DFT results

## gaseous ReF2⁺, quintet, cation of: rhenium difluoride
ωB97X-D3(BJ) results
Re-F distance (center to ligand): 1.800 Å
F-Re-F angle: 128 degrees

## gas-phase ligand exchange between ReF6 and Al(CH3)3 to form Re(CH3)F5 and Al(CH3)2F
ωB97X-D3(BJ) results
Re-F distance (reacting bond in the first reactant): 1.82 Å
Re-F Mayer bond order (reacting bond in the first reactant): 1.07
Hirshfeld charge on the Re in the first reactant: 0.92 e
Al-C distance (reacting bond in the second reactant): 1.96 Å
Al-C Mayer bond order (reacting bond in the second reactant): 1.05
Hirshfeld charge on the Al in the second reactant: 0.59 e